{"formula": "PaInNaBr6", "sg": "P-31c, No. 163", "xc": "r2SCAN+rVV10", "electrons per atom (filled shells, Br 4p)": 5.3, "band centre from the valence band top (filled shells, Br 4p) [eV]": -3.42}